Calculated properties

- HfMoN2 [P3m1]: PBEsol density of states within about 0.4 eV of the Fermi level 0.375 states/eV per atom
- PbSi2Ge3 [C222]: r²SCAN density of states within about 0.4 eV of the Fermi level 0.052 states/eV per atom
- TiPtNi2Si8 [Cmmm]: revPBE density of states within about 0.4 eV of the Fermi level 0.415 states/eV per atom
- Zr4Cr3N7 [C2/m], uniaxially strained by -3% along [100]: r²SCAN+rVV10 density of states within about 0.4 eV of the Fermi level 0.282 states/eV per atom, spin polarisation near the Fermi level 8.72 %, largest spin moment on one atom 3.000 μB
- FeCoSn2 [P2/m]: LDA density of states within about 0.4 eV of the Fermi level 0.967 states/eV per atom, spin polarisation near the Fermi level -42.70 %, largest spin moment on one atom 1.376 μB
- Nb4TaVC2N4 [Cm]: r²SCAN+rVV10 density of states within about 0.4 eV of the Fermi level 0.470 states/eV per atom
- Nb4AlC3 MAX phase: r²SCAN density of states within about 0.4 eV of the Fermi level 0.276 states/eV per atom
- ZrTi3Si4 [P21/m], +2.25% uniaxial strain along [010], other dimensions held: r²SCAN (remark: doubtful: the average over energy may be far from the value at the Fermi level itself, and can even change the other way) density of states within about 0.4 eV of the Fermi level 0.370 states/eV per atom
- Ba [Im-3m]: PBEsol+D3(BJ) density of states within about 0.4 eV of the Fermi level 1.369 states/eV per atom, shear modulus (Hill average) 7.12 GPa, Young's modulus (Hill average) 17.15 GPa, elastic constant C11 13.63 GPa, elastic constant C12 7.67 GPa, elastic constant C44 12.60 GPa; vs experiment: shear modulus = 4.86 GPa (bcc, 298 K, annealed), Young's modulus = 12.7 GPa (293 K, low reliability), C11 = 12.6 GPa (single crystal), C12 = 8 GPa (single crystal), C44 = 10 GPa (bcc)
- Zr2TiTaSi8 [P2]: PBE density of states within about 0.4 eV of the Fermi level 0.255 states/eV per atom
- TaWMo2Se8 [Cm], uniaxially strained by +1.5% along [001]: PBE+D3(BJ) (remark: doubtful) density of states within about 0.4 eV of the Fermi level 0.267 states/eV per atom
- Si7C9 [Pmm2]: rVV10 density of states within about 0.4 eV of the Fermi level 0.074 states/eV per atom
- Ag9CuIn2Sn4 [Cm], uniaxially strained by +2% along [100]: LDA density of states within about 0.4 eV of the Fermi level 0.288 states/eV per atom
- ReTcB4 [C2/m], under biaxial strain of -1.5% in the (001) plane: PBEsol density of states within about 0.4 eV of the Fermi level 0.210 states/eV per atom, energy relative to the unstrained cell 11.07 meV/atom, mean in-plane stress, positive in tension -13.34 GPa
- Ti2CdSi [P4/mmm]: r²SCAN density of states within about 0.4 eV of the Fermi level 0.680 states/eV per atom, energy relative to the Pmmm order 22.51 meV/atom
- Ru4PtCu4Al3 [Cm]: PBE density of states within about 0.4 eV of the Fermi level 0.814 states/eV per atom, spin polarisation near the Fermi level -2.96 %, largest spin moment on one atom 0.274 μB
- Ru4CoNiAl6 [Cmmm], under biaxial strain of +2% in the (001) plane: PBEsol (remark: doubtful) density of states within about 0.4 eV of the Fermi level 0.544 states/eV per atom, spin polarisation near the Fermi level -4.95 %, largest spin moment on one atom 0.195 μB
- ZrNbN2 [P4/mmm]: PBE density of states within about 0.4 eV of the Fermi level 0.425 states/eV per atom
- ordered Ta0.5Nb0.5Al3 [C2/m], ordered, space group C2/m, 50% unlike pairs: PBEsol density of states within about 0.4 eV of the Fermi level 0.165 states/eV per atom
- Co3Ni2Si10 [C2/m], uniaxially strained by +3% along [010]: PBE density of states within about 0.4 eV of the Fermi level 0.234 states/eV per atom, energy relative to the unstrained cell 7.180 meV/atom, uniaxial stress, positive in tension 6.120 GPa
- CoAgAl2 [P4/mmm], spin polarisation off: PBEsol density of states within about 0.4 eV of the Fermi level 0.471 states/eV per atom, energy relative to the ferromagnetic start 19.31 meV per Co atom
- Ta2NbN3 [P-62m]: LDA density of states within about 0.4 eV of the Fermi level 0.086 states/eV per atom
- ordered Hf0.5Zr0.5Mn2 [P63mc], spin polarisation off: PBE density of states within about 0.4 eV of the Fermi level 1.383 states/eV per atom, energy relative to the ferromagnetic start 12.23 meV per Mn atom
- Ti2NbVSe8 [Pmmm]: PBEsol density of states within about 0.4 eV of the Fermi level 0.548 states/eV per atom, spin polarisation near the Fermi level 23.47 %, largest spin moment on one atom 0.807 μB
- HfAuGa [P-6m2]: PW91 density of states within about 0.4 eV of the Fermi level 0.480 states/eV per atom
- La2V2O9 [C2/m], at 10 GPa: PBE density of states within about 0.4 eV of the Fermi level 0.104 states/eV per atom
- CaCd2 [P6/mmm]: r²SCAN density of states within about 0.4 eV of the Fermi level 0.531 states/eV per atom
- spinel LiV2O4, under biaxial strain of -0.75% in the (001) plane: PBEsol density of states within about 0.4 eV of the Fermi level 0.614 states/eV per atom, spin polarisation near the Fermi level 67.39 %, largest spin moment on one atom 0.985 μB, energy relative to the unstrained cell 0.810 meV/atom, mean in-plane stress, positive in tension -1.709 GPa
- TaNbN2 [P-3m1], P-3m1 order with 12% unlike pairs: PBE density of states within about 0.4 eV of the Fermi level 0.184 states/eV per atom
- Sn6As3I2Cl [C2/m], at 1.5 GPa: r²SCAN density of states within about 0.4 eV of the Fermi level 0.115 states/eV per atom
- ReMoO6 [P4/mbm]: revTPSS density of states within about 0.4 eV of the Fermi level 0.155 states/eV per atom
- NbW2MoSe8 [Imm2], P = 4.5 GPa: TPSS (remark: doubtful) density of states within about 0.4 eV of the Fermi level 0.267 states/eV per atom